First-principles data

At the PBE level, the (11-20) face of rhombohedral MgCd4Se5 (magnesium cadmium selenide) (space group R3m) (4.4 Å slab) shows an average nearest-neighbor distance of 2.579 Å, a slab thickness between the outermost nuclei of 2.660 Å and a separation of the closest pair of atoms of 2.514 Å.

At the PBE+D3(BJ) level, a sheet of TlGaSeTe (space group P-3m1) (1 layer) shows an average nearest-neighbor distance of 2.661 Å, a separation of the outermost nuclei along the surface normal of 5.320 Å and an a-axis lattice constant of 4.069 Å.

According to PBEsol, orthorhombic Ca3MgOF6 (space group Pmn21) has an effective mass of electrons of 0.53 m0.

At the PW91 level, Ba6SiGeI4 (space group Fdd2) (remark: doubtful: it includes the strain energy of another functional's geometry) shows a ΔEf of -1.42 eV atom⁻¹.

According to PBEsol, Zn_Pt (site 2 of 2) in orthorhombic Ta-Pt compound TaPt3 (space group Pmmn) (4.17% Zn doping) has a D(E) averaged from about 0.4 eV below to about 0.4 eV above EF of 0.490 states/eV per atom.

At the PBEsol level, orthorhombic CdMg3SeS3 (space group Pmm2) shows an atomic volume of 23.9 Å³ per atom.

At the PBE level, N_O in rutile-type SiO2 ((001)-oriented, in-plane biaxial strain of +1%, 1 of 16 sites doped) shows a cell spin magnetic moment of 1 μB.

At the HSE06@PBE level, the (010) face of monoclinic Ge2SiN4 (space group P21/m) (4.6 Å slab) shows a computed direct gap Eg,dir of 1.667 eV.

According to r²SCAN+rVV10, Y substituting for Nb in NbSi3C4 (space group P3m1) (1 in 4) (remark: doubtful: it includes the strain energy of another functional's geometry) has a ΔE_sub of 0.14 eV.

At the rev-vdW-DF2 level, monoclinic Hf2SSeTe2 (space group Cm) shows a D(E) averaged from about 0.2 eV below to about 0.2 eV above EF of 0.121 states/eV per atom.

At the LDA level, the (100) face of monoclinic Pt-Ni compound PtNi3 (space group C2/m) (8.5 Å slab) shows a vacuum work function of 5.37 eV.

At the PBE level, Zr_i^× in rhombohedral Ca2HfZrS6 (calcium hafnium zirconium sulfide) (space group R3) (relative to the pure elements, supercell of 30 atoms) shows a formation energy E_f of -1.00 eV.

According to LAK, Zr substituting for Ta in Ta2O5 (space group Cmmm) (25% Zr) (remark: doubtful) has a cell spin magnetic moment of 1 μB.

At the PBE+D3(BJ) level, orthorhombic TiPBr (space group Pmmn) shows an a-axis lattice constant of 3.504 Å, a b lattice parameter of 4.831 Å, a cell length c of 7.575 Å, a ρ of 4.111 g/cm3, an average nearest-neighbor distance of 2.476 Å and an average layer-to-layer distance of 7.575 Å.

At the PBEsol level, the (10-10) surface of YGaPb (space group P-62m) (19.9 Å film) shows a D(E) averaged from about 0.2 eV below to about 0.2 eV above EF of 0.584 states/eV per atom.

According to r2SCAN, Sn substituting for Al in TiNbRu4Al2 (space group R-3m) (1 in 8) (remark: doubtful) has a D(E) averaged from about 0.4 eV below to about 0.4 eV above EF of 0.363 states/eV per atom.